DFT results

amorphous-phase InGaZnO<sub>4</sub>, O atom (neighbours Ga at 1.86 Å (which has 4 O), Zn at 2.02 Å (4 O), In at 2.19 Å (5 O), In at 2.26 Å (6 O); 2.57 Å from the defect) at an O vacancy (charge 0; the missing O was bonded to 2 In, 1 Ga and 1 Zn; nearest metals In at 2.1 Å, Zn at 2.2 Å, In at 2.3 Å, Ga at 2.4 Å and Zn at 3.3 Å); LAK on r2SCAN geometries (remark: such values missed their lab check; a learned potential made the glass); quadrupole coupling C_Q of ¹⁷O: 3.10 MHz; field-gradient asymmetry η: 0.51